First-principles data

| crystal | symmetry | functional | result |
|---|---|---|---|
| UIn2Te3 | C2/m, no. 12 | r2SCAN+rVV10 | nearest neighbours (U–Te) 3.08 Å; nearest neighbours (In–Te) 3.22 Å |
| Fe2MnF8 | I-42m, no. 121 | r2SCAN+U | electron density of states mass 41 m_e; effective density of conduction states at 300 K 6.7e+21 per cm³; distance to the next conduction band of its spin 0.00 eV; hole mass 30 m_e; hole density of states mass 13 m_e; effective density of valence states at 300 K 1.1e+21 per cm³ |
| InAg3Ca4 | R-3m, no. 166 | DFT-r2SCAN | permittivity at 633 nm (ε1) -6.0; permittivity at 633 nm (ε2) 4.1 |
| CsKTl2Cl4 | P2/m | r2SCAN+rVV10 | volume 34.2 Å³/atom |